Calculated properties

[HSE] diamond cubic Si (space group Fd-3m), Te on Si's site next to Zn on Si's site, in its lowest form at each charge: change in charged-state formation energy at EF = VBM, q = +1, hydrostatic ΔV/V = -1.5% = 141 meV, change in charged-state formation energy at EF = VBM, q = +1, hydrostatic ΔV/V = +1.5% = -140 meV, formation energy at +1% strain under [110] uniaxial stress relative to the unstrained crystal, charge state +1, energetically most favourable orientation, Fermi level at the valence band maximum = -50 meV